DFT results

the product complex of the gas-phase reaction Hf(CH3O)(MeCp)2(CH3) + SiH(NH2)3 → HfH(CH3O)(MeCp)(CH3) + Si(NH2)3(cyclo[C(CH3)CHCHCHCH]), singlet; second reactant: a molecular model of a hydride on nitride; surface modeled: silicon nitride / ωB97X-D3(BJ) / Mayer bond order for the additional inter-reactant Hf-Si bond: 0.14 / total Hirshfeld charge of the reactant 1 fragment: -0.18 e
gas-phase silylation TS for HfI4 + Si2Cl6 → Hf(SiCl3)I3 + SiCl3I, along the singlet reaction coordinate / ωB97X-D3(BJ) / Mayer bond order for the additional inter-reactant Hf-Si bond: 0.12 / total Hirshfeld charge of the reactant 1 fragment: -0.02 e